formula; space group; system; functional; remark; result; experimental value
GaAlO₃(11-20) surface; R3c, no. 161; 7.3 Å film; PBE+D3(BJ); doubtful: it includes the strain energy of another functional's geometry; surface energy 2.12 J/m2; -
Hf2Ti5N7; C2/m; -; GGA-PBE; doubtful: it includes the strain energy of another functional's geometry; ΔE_f -1.72 eV per atom; -
fluorite-type CoSi2; Fm-3m; (111) surface, 18.4 Å film; GGA-PBEsol; -; work function φ 5.17 eV; CoSi2 (Fm-3m): work function 4.4 eV (approximate mid-value of reported values)
akimotoite (MgSiO₃); R-3, no. 148; (10-11) surface plane, 11.7 Å film; PET-MAD-S 1.6+D3(BJ) (machine-learned potential); -; surface energy 2.16 J/m2; -
Ge₃Br₂I₄; P-3m1, no. 164; -; rev-vdW-DF2; -; "unit-cell parameter a 4.170 Å; c lattice constant 20.17 Å"; -
La2Ti2O7; Cmc21; -; GGA-PBE; -; "unit-cell parameter a 3.896 Å; unit-cell parameter b 25.84 Å; c lattice constant 5.686 Å"; -
TaMo; Cmmm; -; GGA-PBE; -; "unit-cell parameter a 3.237 Å; unit-cell parameter b 4.658 Å; c lattice constant 4.481 Å; mass density 13.61 g/cc; mean nearest-neighbour distance 2.764 Å; shortest interatomic distance d_min 2.764 Å"; -
PbSO₃(010) surface; P2₁/m, no. 11; 5.4 Å film; HSE06@PBE; -; electron affinity χ 2.49 eV; -
BaCd₂Sb₂(11-20) surface; P-3m1, no. 164; 4.9 Å film; PBE+D4; -; calculated E_g^dir 1.229 eV; -
ordered Sb₂Se₀.₅Te₂.₅; P2/m, no. 10; 2D slab, 2 layers; r2SCAN+D3(BJ); -; electron affinity χ 4.32 eV; -
ordered Ge₀.₂₅Sn₀.₅Si₀.₂₅O₂; P2/m, no. 10; -; r²SCAN; -; calculated electronic band gap 2.34 eV; -
β-Sn₃N₄(10-10) surface; P6₃/m, no. 176; 7.6 Å film; GGA-PBEsol; -; surface energy 1.32 J/m2; -
ordered BiSbS₁.₅Te₁.₅; -; Hf dopant on a Sb site (HfSb) (site 1 of 2) in a sheet, 1 in 4; PW91; doubtful; "net magnetic moment of the simulation cell (spin only) 0.305 μ_B; maximum atom-resolved spin moment 0.039 μ_B"; -
Si₂CGe; P3m1, no. 156; neutral Ge-on-Si antisite (GeSi) (4-fold site), 36-atom cell, from the pure elements; GGA-PBEsol; -; formation energy 0.54 eV; -
Sn₂PtS₂Se₄; Cm, no. 8; -; PBE+D3(BJ); -; ΔE_f -0.42 eV per atom; -
ordered Cd₀.₂₅Zn₀.₇₅O; Pm, no. 6; -; r²SCAN; -; mean atomic volume 12.9 Å3/atom; -
InGa₂N₃; P3m1, no. 156; Ge dopant on a Ga site (GeGa) (site 2 of 4), 1 in 12; GGA-PBE; -; calculated occupied-unoccupied gap 0.000 eV; -
TiMoSi₂; P-6m2, no. 187; -; GGA-PBEsol; -; "unit-cell parameter a 2.925 Å; c lattice constant 7.865 Å; mass density 5.699 g/cc; mean nearest-neighbour distance 2.571 Å; shortest interatomic distance d_min 2.550 Å"; -
Sn4S7Se; Pm; neutral S vacancy (site 7 of 7), 24-atom cell, from the pure elements; PET-OMat-S+D3(BJ) (machine-learned potential); -; formation energy 1.73 eV; -
Li₆AgZn(10-10) surface; R-3m, no. 166; 5.2 Å film; GGA-PBEsol; -; surface energy 0.60 J/m2; -
CdSbS₂Br(010) surface; C2/m, no. 12; 7.8 Å film; WC; -; calculated electronic band gap 1.84 eV; -
Zn₃SeTe₂; C222, no. 21; -; DFT-LDA; -; calculated electronic band gap 0.97 eV; -
CrB-type BaPb(001) surface; -; 14.4 Å film; RPBE+D3; doubtful: it includes the strain energy of another functional's geometry; surface energy 0.48 J/m2; -
GeHf3O8; C2; neutral Hf vacancy (site 1 of 2), 24-atom cell; GGA-PBE; doubtful; net magnetic moment of the simulation cell (spin only) 2 μ_B; -